Calculated properties

Task: estimate the r2SCAN+rVV10 result for ScNbIr2Bi2 in I-42d.
Answer: electron DOS mass 0.93 m0, minimum directional electron effective mass 0.39 m0, effective electron mass mn* in the direction of largest mass 1.38 m0, vertical energy gap from the conduction band edge to the next band up 0.19 eV, valence-band DOS effective mass 3.14 m0 and smallest principal effective mass of holes 0.95 m0

Q: What does r2SCAN+rVV10 give for tetragonal Ba2HgTeO6 in I4/m?
A: The electron DOS mass is 0.37 m0, the minimum directional electron effective mass is 0.36 m0, the effective electron mass mn* in the direction of largest mass is 0.37 m0, the vertical energy gap from the conduction band edge to the next band up is 4.07 eV, the valence-band DOS effective mass is 2.61 m0 and the smallest principal effective mass of holes is 1.21 m0.

Task: estimate the DFT (r2SCAN) result for orthorhombic chromium sulfide bromide in Pmmn.
Answer: electron DOS mass 3.63 m0, minimum directional electron effective mass 0.25 m0, effective electron mass mn* in the direction of largest mass 28.58 m0, vertical energy gap from the conduction band edge to the next band up 0.00 eV, valence-band DOS effective mass 1.00 m0 and smallest principal effective mass of holes 0.49 m0

Task: estimate the r2SCAN+rVV10 result for rhombohedral Lu2Cr4GaAl in R-3m.
Answer: electron DOS mass 1.90 m0, minimum directional electron effective mass 0.46 m0, effective electron mass mn* in the direction of largest mass 0.47 m0, vertical energy gap from the conduction band edge to the next band up 0.57 eV, valence-band DOS effective mass 1.47 m0 and smallest principal effective mass of holes 0.77 m0

Task: estimate the DFT (r2SCAN) result for AgMgScBr6 in P312.
Answer: electron DOS mass 11.97 m0, minimum directional electron effective mass 3.12 m0, vertical energy gap from the conduction band edge to the next band up 0.15 eV, r2SCAN DOS effective mass of holes 6.57 m0, smallest principal effective mass of holes 1.45 m0 and hole effective mass in the heaviest direction 1.78 m0

Task: estimate the DFT (r2SCAN) result for rhombohedral InGaS3 in R3m.
Answer: electron DOS mass 0.20 m0, minimum directional electron effective mass 0.18 m0, effective electron mass mn* in the direction of largest mass 0.29 m0, vertical energy gap from the conduction band edge to the next band up 2.18 eV, r2SCAN DOS effective mass of holes 7.19 m0 and smallest principal effective mass of holes 1.17 m0

Task: estimate the DFT (r2SCAN) result for trigonal TaNbSe2Cl2 in P3m1.
Answer: electron DOS mass 2.36 m0, minimum directional electron effective mass 0.73 m0, effective electron mass mn* in the direction of largest mass 0.76 m0, vertical energy gap from the conduction band edge to the next band up 0.73 eV, valence-band DOS effective mass 1.64 m0 and smallest principal effective mass of holes 0.97 m0

Task: estimate the r2SCAN+rVV10 result for orthorhombic InSiHS in Pmn21.
Answer: electron DOS mass 0.40 m0, minimum directional electron effective mass 0.27 m0, effective electron mass mn* in the direction of largest mass 1.00 m0, vertical energy gap from the conduction band edge to the next band up 0.24 eV, valence-band DOS effective mass 0.97 m0 and smallest principal effective mass of holes 0.16 m0

Q: What does DFT (r2SCAN) give for Rb2AgPdCl5 in P4/mmm?
A: The electron DOS mass is 0.505 m0, the minimum directional electron effective mass is 0.512 m0, the effective electron mass mn* in the direction of largest mass is 0.526 m0, the vertical energy gap from the conduction band edge to the next band up is 4.66 eV, the valence-band DOS effective mass is 0.982 m0 and the smallest principal effective mass of holes is 0.435 m0.

Q: What does DFT (r2SCAN) give for monoclinic HgCd(CO3)2 in P2?
A: The electron DOS mass is 0.61 m0, the minimum directional electron effective mass is 0.44 m0, the effective electron mass mn* in the direction of largest mass is 1.23 m0, the vertical energy gap from the conduction band edge to the next band up is 3.00 eV, the valence-band DOS effective mass is 3.26 m0 and the smallest principal effective mass of holes is 1.54 m0.

Q: What does r2SCAN+rVV10 give for tetragonal Sr4SnS5 in I4/m?
A: The electron DOS mass is 4.49 m0, the minimum directional electron effective mass is 0.09 m0, the effective electron mass mn* in the direction of largest mass is 26.41 m0, the vertical energy gap from the conduction band edge to the next band up is 0.88 eV, the valence-band DOS effective mass is 3.46 m0 and the smallest principal effective mass of holes is 0.13 m0.

Q: What does r2SCAN+rVV10 give for hexagonal Hg3AsSe4Br in P63mc?
A: The electron DOS mass is 0.37 m0, the minimum directional electron effective mass is 0.19 m0, the effective electron mass mn* in the direction of largest mass is 0.42 m0, the vertical energy gap from the conduction band edge to the next band up is 0.68 eV, the valence-band DOS effective mass is 6.06 m0 and the smallest principal effective mass of holes is 0.66 m0.